compound  symmetry  case  functional  remark  result
Al₂CrTa₃C₂  P3m1  -  DFT-LDA  -  electronic density of states near the Fermi level (within about 0.4 eV) 0.475 states/eV per atom
(101̄1)-oriented Zr₅C₄ surface  R3̄m  8.6 Å thick layer  DFT (r2SCAN)  -  surface energy σ 3.23 J/m^2
Au₂Ca  Imma  neutral Au monovacancy (VAu), Ca-rich case, periodic cell with 24 atoms  hybrid DFT (HSE06)  doubtful: it includes the strain energy of another functional's geometry  defect formation energy -0.21 eV
MnCr₅  C2/m  -  MEAM (force field)  without LO-TO splitting  highest optical phonon frequency at Γ 287 cm^-1
A15 V₃Ge  -  Sn on the vanadium site (Sn_V), 1 out of 24  r²SCAN+rVV10  -  electronic density of states near the Fermi level (within about 0.4 eV) 0.887 states/eV per atom
(110)-oriented IrYCa surface  F4̄3m  7.1 Å thick layer  DFT (r2SCAN)  -  electron affinity χ 3.00 eV
(110)-oriented Bi₅Ga₂Ba₅ surface  C2/m  4.5 Å thick layer  DFT (PBEsol)  -  electronic density of states near the Fermi level (within about 0.2 eV) 0.321 states/eV per atom
(112̄0)-oriented Nb₂Zr₂CN₃ surface  R3m  6.4 Å thick layer  hybrid DFT (HSE06)  -  electronic density of states near the Fermi level (within about 0.2 eV) 0.297 states/eV per atom
In₃Se₂S  P3m1  P on the Se site (PSe) (site 1 of 4), 1 out of 12  M08-HX  doubtful  calculated width of the largest electronic gap close to E_F 1.899 eV; calculated energy gap between occupied and unoccupied states 1.899 eV
PtPbAsO6  P312  neutral O vacancy, 27-atom cell  HSEsol  doubtful: a missing or small moment may come from starting with too little spin, or none  electronic density of states near the Fermi level (within about 0.4 eV) 0.181 states/eV per atom
MoWS₄  -  neutral Mo monovacancy (VMo) in a sheet, supercell size: 24 atoms  hybrid DFT (HSE06)  -  ionization potential 6.21 eV
Y2Se3  R-3c  -  hybrid DFT (HSE06)  -  calculated energy band gap 2.89 eV
YNiZn11  P-1  neutral Ni-on-Zn antisite (next to 1 Ni, 2 Y and 9 Zn), 26-atom cell  DFT (PBEsol)  -  electronic density of states near the Fermi level (within about 0.4 eV) 0.403 states/eV per atom
(112̄0)-oriented MnSrF₆ surface  R3̄m  10.7 Å thick layer  DFT (PBEsol)  -  electron affinity χ 6.23 eV
CaPtP  P213  (001) surface, 9.3 Å film  hybrid DFT (HSE06)  doubtful: it includes the strain energy of another functional's geometry  surface energy σ 1.02 J/m^2
L12 SnNi₃  Pm3̄m  Ca on the Sn site (CaSn), 1 out of 8  r²SCAN+SOC  -  energy of substitution 1.56 eV